At the r²SCAN molecular dynamics level, one impact of a neutral 15 eV He atom on bare W(100) surface (incident along the normal, on a line that passes 1.36 Å from W at the top and 1.23 Å from W 1.5 Å below the top, slab at 0 K) (remark: not checked against measurements; one trajectory, not a mean) shows a final kinetic energy of the scattered He atom of 13.46 eV, an energy ratio E_1/E_0 of the scattered He projectile of 89.7 %, an exit angle of the scattered He from the surface normal of 35 degrees and an angular deflection of the scattered helium from its initial direction of 145 degrees.